Computed values

RuPdAl2 (space group P4/mmm) / LDA / computed bandgap energy 0.0 eV
Cu2Co3Ni3 (space group P-4m2) / PBEsol / electronic DOS in a window of about ±0.2 eV centered on the Fermi energy 1.335 states/eV per atom / spin polarization around the Fermi energy -73.75 % / max. atomic spin moment m_s 1.672 μ_B
In2AsSb (space group P3m1) / r2SCAN+D4 / V/N 31 Å^3/atom
perovskite-type RbNbO3 (space group Amm2), -1.2% uniaxial strain along [001] / PET-OMat-S (machine-learned potential) / energy relative to the unstrained structure 0.449 meV atom⁻¹ / uniaxial stress (tension positive) -0.854 GPa
Sn4ZnS5 (space group I4/mmm) / HSE06 / computed lowest direct bandgap 1.133 eV
La2LuAlO6 (space group C2/m), +1.6% uniaxial strain along [001], other dimensions held / r²SCAN / computed lowest direct bandgap 4.341 eV
W2TeO9 (space group Cmmm), +4.5% shear strain between [001] and [010] / PBE / computed lowest direct bandgap 1.386 eV
Lu3InN4 (space group I4/mmm) / PBEsol (remark: without LO-TO splitting) / maximum zone-center phonon frequency (no LO-TO splitting) 480 cm-1